Calculated properties

1. K3CaCO7P (space group No. 11): r2SCAN distance to the next valence band 0.00 eV
2. MoNaSbO5 (space group No. 14): r2SCAN distance to the next valence band 0.00 eV
3. Hg3Cs2Ge2S8 (space group No. 2): r²SCAN+rVV10 distance to the next valence band 0.03 eV
4. silver tetrafluoroborate (space group No. 62): r2SCAN distance to the next valence band 0.00 eV
5. RaPoO3 (space group No. 11): r²SCAN+rVV10 distance to the next valence band 0.00 eV
6. strontium zinc oxysulfide (space group No. 186): r2SCAN distance to the next valence band 0.00 eV
7. Y2AtCl2 (space group No. 12): r²SCAN+rVV10 distance to the next valence band 0.16 eV
8. Fr2Mg2S3 (space group C2/m): r²SCAN+rVV10 distance to the next valence band 0.33 eV
9. BaYBO4 (space group P21/m): r2SCAN distance to the next valence band 0.13 eV
10. C20H10O4 (space group P-1): r²SCAN+rVV10 distance to the next valence band 0.03 eV
11. ordered Ac2Se0.5S2.5 (space group No. 71): r²SCAN+rVV10 distance to the next valence band 0.03 eV
12. CeCaO2Te (space group No. 107): r2SCAN distance to the next valence band 0.00 eV
13. Pb(OH)Cl (space group Pnma): r2SCAN distance to the next valence band 0.04 eV
14. K5Rb2O2I3 (space group No. 139): r²SCAN+rVV10 distance to the next valence band 0.00 eV
15. SrTiO3 (space group P63/mmc): r2SCAN distance to the next valence band 0.00 eV
16. MgK2O2 (space group No. 72): r2SCAN distance to the next valence band 0.30 eV
17. La2ZnNiO6 (space group R-3): r²SCAN+U distance to the next valence band 0.01 eV
18. MgSnTeO6 (space group P321): r2SCAN distance to the next valence band 0.00 eV
19. C16H14N4O2 (space group P-1): r²SCAN+rVV10 distance to the next valence band 0.01 eV
20. AuCaP (space group No. 62): r2SCAN distance to the next valence band 0.00 eV
21. beta1-ThK2F6: r2SCAN distance to the next valence band 0.00 eV
22. LiAgHfSe3 (space group P21/m): r2SCAN distance to the next valence band 0.03 eV
23. LiSr2CN2I3 (space group No. 227): r2SCAN distance to the next valence band 0.00 eV
24. K3BiCd2O6 (space group C2/m): r2SCAN distance to the next valence band 0.00 eV